Computed values

Formula & Space group & Method & Remark & Result & expt. \\
\hline
Ag(110) (Fm-3m)/InP(110) (F-43m) stack & - & r2SCAN+rVV10 & - & minimum atom–atom distance between film and substrate 2.46 Å; interface dipole -0.573 eV & - \\
InGaP2(100) (P-4m2) [zincblende (110)]/InP(100) (F-43m), fit 2 & - & r2SCAN+rVV10 with HSE06 band edges & - & Ev(film) - Ev(substrate) 0.163 eV; Ec(film) - Ec(substrate) 0.562 eV & - \\
SrF2(110) (Fm-3m)/InP(100) (F-43m) stack, fit 4 & - & r2SCAN+rVV10 & - & W_sep 0.649 J/m2; minimum atom–atom distance between film and substrate 2.29 Å; interface dipole -1.70 eV & - \\
F-43m GaSb(110) on F-43m InAs(110) & - & r2SCAN+rVV10 with HSE06 band edges & - & Ev(film) - Ev(substrate) 0.578 eV; Ec(film) - Ec(substrate) 0.902 eV & the interface of GaSb with InAs: valence band offset 0.51 eV (GaSb's edge is the higher, 300 K, from measured broken-gap overlap plus InAs gap); the interface of InAs with GaSb: conduction band offset 0.88 eV (GaSb's edge is the higher, 300 K) \\
Fm-3m Au(111) on C2/c GdNbO4(22-1), fit 3 & - & r2SCAN+rVV10 & this method failed a lab check: work of separation & W_sep 0.718 J/m2 & - \\
C2/m CoGe(001) on Cmce BaSiN2(010) & - & r2SCAN+rVV10 & this method failed a lab check: work of separation & W_sep 1.23 J/m2 & - \\
2D heterostructure YOI/SnS2 & - & r2SCAN+rVV10 & - & areal binding energy 11.3 meV/Å^2; vdW gap width 3.63 Å; interface dipole -0.0550 eV & - \\
P63/mmc Hf(10-10) on Fm-3m Na2Te(110), fit 3 & - & r2SCAN+rVV10 & - & minimum atom–atom distance between film and substrate 2.85 Å; interface dipole 0.913 eV & - \\
Au(111) on ZnTiO3(10−14) (ilmenite structure) & - & r2SCAN+rVV10 & - & interfacial spacing d 1.92 Å & - \\
Ba2Nb5O9(001) (P4/mmm)/Au(110) (Fm-3m) stack, fit 4 & - & r2SCAN+rVV10 & - & W_sep 1.58 J/m2; minimum atom–atom distance between film and substrate 2.94 Å; contact potential difference Φ(film) − Φ(substrate) -3.23 eV & - \\
CuBr(100) (F-43m)/Sr3Sn2O7(100) (Cmcm) stack & - & r2SCAN+rVV10 & - & W_sep 0.798 J/m2; minimum atom–atom distance between film and substrate 1.85 Å; interface dipole 2.46 eV & - \\
Ga8BiAs7 & F-43m & r2SCAN & the crystal is unstable & exothermicity of the reaction with Mg(s) 0.77 eV per Mg atom & - \\
Pt(111)–CaO(001) interface & - & r2SCAN+rVV10 & this method failed a lab check: a work of adhesion's change between two substrates & W_sep 1.19 J/m2; work of adhesion (limited to the metal's work of cohesion) 1.19 J/m2; contact angle 116 deg & - \\
aluminium oxyfluoride & Pmmn & r2SCAN & - & theoretical smallest direct gap 6.58 eV & - \\
1L-MoS2 supported on In(001) & - & r2SCAN+rVV10 & - & unrelaxed W_sep 0.427 J/m2; height of the monolayer above the substrate surface 3.10 Å; contact work function 4.08 eV; vacuum-level shift ΔE_vac upon sheet adsorption 0.517 eV & - \\
CuInSe2(110) (I-42d)/CuGaSe2(110) (I-42d) & - & r2SCAN+rVV10 with HSE06 band edges & - & Ev(film) - Ev(substrate) 0.0641 eV; Ec(film) - Ec(substrate) -0.558 eV & - \\